{"compound": "monoclinic TaBa3Se6", "space_group": "C2/m, no. 12", "method": "DFT (LDA)", "D(E) averaged from about 0.2 eV below to about 0.2 eV above EF [states/eV per atom]": 0.651}
{"compound": "orthorhombic NiCo4WNb2", "space_group": "Pmmm, no. 47", "method": "DFT-PBEsol", "D(E) averaged from about 0.2 eV below to about 0.2 eV above EF [states/eV per atom]": 0.925}
{"compound": "monoclinic Mo2TaSe6", "space_group": "Cm, no. 8", "system": "-0.8% (001) biaxial strain", "method": "OFR2", "D(E) averaged from about 0.2 eV below to about 0.2 eV above EF [states/eV per atom]": 0.403}
{"compound": "BaCrS2", "space_group": "P4/nmm", "system": "+1.5% biaxial strain in the (001) plane", "method": "r2SCAN+SOC", "D(E) averaged from about 0.2 eV below to about 0.2 eV above EF [states/eV per atom]": 0.140, "largest single-site spin moment (m_max) [Bohr magnetons]": 3.643, "maximum absolute m_orb over all atomic sites [Bohr magnetons]": 0.020}
{"compound": "tetragonal Ag8Ge", "space_group": "I4/mmm, no. 139", "system": "in the Pd8Ge lattice", "method": "HSE12", "D(E) averaged from about 0.2 eV below to about 0.2 eV above EF [states/eV per atom]": 0.174}
{"compound": "tetragonal Ga5Sc4Ba", "space_group": "P4/mmm, no. 123", "method": "WC+SOC", "remark": "doubtful", "D(E) averaged from about 0.2 eV below to about 0.2 eV above EF [states/eV per atom]": 0.566}
{"compound": "rhombohedral NiIn2Co5", "space_group": "R3m, no. 160", "system": "-2% (10-10) biaxial strain", "method": "HISS", "remark": "doubtful: the cells may be in different spin or electronic states, so their differences needn't come from the stated change", "D(E) averaged from about 0.2 eV below to about 0.2 eV above EF [states/eV per atom]": 0.228, "spin polarization near EF [%]": -7.50, "largest single-site spin moment (m_max) [Bohr magnetons]": 2.458}
{"compound": "cubic Ni7Ir", "space_group": "Fm-3m, no. 225", "method": "v2-sregTM", "D(E) averaged from about 0.2 eV below to about 0.2 eV above EF [states/eV per atom]": 1.416, "spin polarization near EF [%]": -52.90, "largest single-site spin moment (m_max) [Bohr magnetons]": 0.856}
{"compound": "cubic VO2 (vanadium dioxide)", "space_group": "Fm-3m, no. 225", "system": "in the WO2 lattice", "method": "rSCAN", "D(E) averaged from about 0.2 eV below to about 0.2 eV above EF [states/eV per atom]": 0.797, "average vF [10⁵ m/s]": 1.352, "spin polarization near EF [%]": 99.85, "largest single-site spin moment (m_max) [Bohr magnetons]": 1.230}
{"compound": "tetragonal Al4Ni", "space_group": "I4/m, no. 87", "system": "+1.2% (001) biaxial strain", "method": "DFT-HSE06", "D(E) averaged from about 0.2 eV below to about 0.2 eV above EF [states/eV per atom]": 0.336, "strain-induced change in total energy [meV/atom]": 2.062, "average in-plane normal stress (+ tensile, − compressive) [GPa]": 2.052}
{"compound": "tetragonal Sn3Pd4La2Si", "space_group": "P-4m2, no. 115", "method": "HISS", "D(E) averaged from about 0.2 eV below to about 0.2 eV above EF [states/eV per atom]": 0.397}
{"compound": "hexagonal ZrSe", "space_group": "P-62m, no. 189", "method": "DFT-HSE06", "D(E) averaged from about 0.2 eV below to about 0.2 eV above EF [states/eV per atom]": 0.216}
{"compound": "cubic AlRu7", "space_group": "Fm-3m, no. 225", "system": "shear strain of +4.5% between the [110] and [001] directions", "method": "DFT-r2SCAN", "remark": "doubtful", "D(E) averaged from about 0.2 eV below to about 0.2 eV above EF [states/eV per atom]": 1.101, "strain-induced change in total energy [meV/atom]": 15.48}
{"compound": "Sr2TiRuO6", "space_group": "Fm-3m", "method": "SCAN+rVV10", "D(E) averaged from about 0.2 eV below to about 0.2 eV above EF [states/eV per atom]": 0.211, "spin polarization near EF [%]": -100, "largest single-site spin moment (m_max) [Bohr magnetons]": 1.415}
{"compound": "tetragonal ReTa4", "space_group": "I4/m, no. 87", "method": "WC", "D(E) averaged from about 0.2 eV below to about 0.2 eV above EF [states/eV per atom]": 0.801}
{"compound": "tetragonal Ru6AgPt", "space_group": "P4/mmm, no. 123", "system": "in the PtAgCu6 lattice", "method": "DFT-PBEsol", "D(E) averaged from about 0.2 eV below to about 0.2 eV above EF [states/eV per atom]": 1.058}